With PET-MAD, in a cluster expansion on structures that the potential relaxed and DFT didn't, we obtain for LiZn3Ga (Cmcm) (pair: Ga Zn) an ordering energy ΔE_ord (CE trained on ML potential energies) of 13 meV/atom.